DFT results

Compound, Space group, Case, Functional, Remark, Result
Ti3Nb3Si4, "Amm2, orthorhombic", "neutral titanium-site vacancy (V_Ti) (6-fold site), cell size N_atoms = 30", hybrid DFT (HSE06), -, average DOS within approximately ±0.4 eV of the Fermi level 0.370 states/eV per atom
Co3CuAl4, "P4/mmm, tetragonal", "neutral aluminum-site vacancy (V_Al) (13-fold site), cell size N_atoms = 32", MS-B86bl, -, average DOS within approximately ±0.4 eV of the Fermi level 0.358 states/eV per atom
Ca5GaGe2, "I4/mcm, tetragonal", "indium-for-germanium substitution (In_Ge), 1 of 8 replaced", r2SCAN+SOC, -, average DOS within approximately ±0.4 eV of the Fermi level 0.612 states/eV per atom
Ir3CuAl4, "P4/mmm, tetragonal", "neutral nitrogen in an interstitial position (N_i), cell size N_atoms = 32", DFT (PBEsol), "doubtful: the average over energy may be far from the value at the Fermi level itself, and can even change the other way", average DOS within approximately ±0.4 eV of the Fermi level 0.217 states/eV per atom
ScPd5Te, "P4/mmm, tetragonal", -, r2SCAN+rVV10, -, average DOS within approximately ±0.4 eV of the Fermi level 0.357 states/eV per atom
manganese tungstate (MnWO4), "P-1, triclinic", "copper-for-manganese substitution (Cu_Mn), 1 of 6 replaced", optB88-vdW, -, average DOS within approximately ±0.4 eV of the Fermi level 0.251 states/eV per atom; electron spin polarization in an energy window around EF -3.33 %; M_tot per cell 5.53 μ_B; maximum spin magnetic moment on a single atom 4.157 μ_B
Ru5Rh2Al7, P2/m, "Zn substituting for Al (site 3 of 4), 1 in 14", r2SCAN+rVV10, -, average DOS within approximately ±0.4 eV of the Fermi level 0.605 states/eV per atom
La3Ag3In, "P-1, triclinic", -, hybrid DFT (HSE06), -, average DOS within approximately ±0.4 eV of the Fermi level 0.844 states/eV per atom
TaNb2W4Mo, "Pmmm, orthorhombic", "zirconium-for-niobium substitution (Zr_Nb), 1 of 8 replaced", N12, -, average DOS within approximately ±0.4 eV of the Fermi level 0.602 states/eV per atom
B2 ruthenium aluminide, -, "arsenic-for-ruthenium substitution (As_Ru), with 3.7% arsenic", DFT (PBEsol), -, average DOS within approximately ±0.4 eV of the Fermi level 0.706 states/eV per atom
ThAsS, P4/nmm, "neutral As vacancy, 24-atom cell", DFT (LDA), doubtful, average DOS within approximately ±0.4 eV of the Fermi level 0.435 states/eV per atom
VSiC2, "P3m1, trigonal", -, DFT (r2SCAN), -, average DOS within approximately ±0.4 eV of the Fermi level 0.354 states/eV per atom